According to r²SCAN+U, CrPrO$_3$ [Pnma] (at 300 K) has a κ$_L$ along a in a single 100 nm grain of 4.2 W m⁻¹ K⁻¹, a κ$_L$ along b in a single 100 nm grain of 4.2 W m⁻¹ K⁻¹ and an intragranular κ$_{lat}$ along the c axis (grain size 100 nm) of 4.4 W m⁻¹ K⁻¹. According to r²SCAN+U, FeCa$_4$O$_5$ [C2/m] (at 300 K) has a κ$_L$ along a in a single 100 nm grain of 4.1 W m⁻¹ K⁻¹, a κ$_L$ along b in a single 100 nm grain of 4.0 W m⁻¹ K⁻¹ and an intragranular κ$_{lat}$ along the c axis (grain size 100 nm) of 4.2 W m⁻¹ K⁻¹. According to r²SCAN+U, VLiPO$_4$ [Cmcm] (at 300 K) has a κ$_L$ along a in a single 100 nm grain of 10 W m⁻¹ K⁻¹, a κ$_L$ along b in a single 100 nm grain of 8.4 W m⁻¹ K⁻¹ and an intragranular κ$_{lat}$ along the c axis (grain size 100 nm) of 11 W m⁻¹ K⁻¹. At the DFT-r2SCAN level, GaAsO$_4$ [I4$_1$md] (at 600 K) shows a κ$_L$ along a in a single 100 nm grain of 4.6 W m⁻¹ K⁻¹, a κ$_L$ along b in a single 100 nm grain of 4.6 W m⁻¹ K⁻¹ and an intragranular κ$_{lat}$ along the c axis (grain size 100 nm) of 7.0 W m⁻¹ K⁻¹.